Calculated properties

With GGA-PBE, we obtain for RuMoN2 (space group R-3m, #166) a volume of 10 Å³/atom.